Simulation summary

Within the study of a defect (r2SCAN, against HSE06's band edges, with one trapped carrier's self-interaction removed), H at an interstitial site (H_i) in SrTi3O7 (strontium titanium oxide) (space group P2_1/m, monoclinic) is found to have a defect's formation energy in mid-gap, under the growth that favours it of 0.00 eV.
Within r2SCAN meta-GGA, Ti2MoReRh2C3 (space group P6_3mc, hexagonal) is found to have a shear modulus of 140 GPa and a Young's modulus of 359 GPa.